formula	space group	method	result
orthorhombic hafnium titanium gold nitride (HfTiAuN)	Cmcm, orthorhombic	r²SCAN	Vzz(Au) 30.2 ×10²¹ V/m²; gold electric field gradient (EFG) asymmetry parameter 0.13; abs(CQ) for Au 399 MHz; frequency of the uppermost Au NQR line 200 MHz
monoclinic Sr-Au-In compound Sr4Au2In5	P2/m, monoclinic	r²SCAN	Vzz(Au) 30.6 ×10²¹ V/m²; gold electric field gradient (EFG) asymmetry parameter 0.21; abs(CQ) for Au 405 MHz; frequency of the uppermost Au NQR line 204 MHz
tetragonal Hf-Fe-Ir compound Hf2FeIr	P4/mmm, tetragonal	r²SCAN	Vzz(Hf) -0.22 ×10²¹ V/m²; abs(CQ) for Hf 17.8 MHz; frequency of the uppermost Hf NQR line 3.81 MHz
trigonal Pt-Au-Zn compound PtAu6Zn10	P-31m, trigonal	r²SCAN	Vzz(Pt) -2.54 ×10²¹ V/m²; platinum electric field gradient (EFG) asymmetry parameter 0.00; Vzz(Au) -11.7 ×10²¹ V/m²; gold electric field gradient (EFG) asymmetry parameter 0.38; abs(CQ) for Au 155 MHz; frequency of the uppermost Au NQR line 79.2 MHz